First-principles data

C4H7CuNO5 (space group P2_1/c); r²SCAN+rVV10 and HSE06; maximum polar-mode LO frequency ωLO 3467 1/cm